Calculated properties

transition-state theory on r²SCAN+rVV10 (no better than guessing on published processes) gives the initial uptake of tricarbonyl(trimethylenemethane)ruthenium with no inhibitor on clean (111) surface of rhodium in comparison with amorphous SiO2 bearing 4.1 OH per square nanometer (precursor pressure of 10 Pa) (remark: this method missed its lab check on sticking probabilities; first steps on ideal surfaces, not a film's selectivity; one patch of a glass that a learned potential made; the limits are for a further step that takes 1 s or no time; the reference surface relaxed to a lower form; the slab has a lower form; this approach missed its lab check on selectivity; uptake on Rh(111) may be too high) a lower limit of log10 of the uptake rate on Rh(111) over that on SiO2 (250 °C) of 7.3, a lower limit of log10 of the uptake rate on Rh(111) over that on SiO2 (350 °C) of 7.0, a upper limit of log10 of the uptake rate on Rh(111) over that on SiO2 (250 °C) of 8.8 and a upper limit of log10 of the uptake rate on Rh(111) over that on SiO2 (350 °C) of 10.3.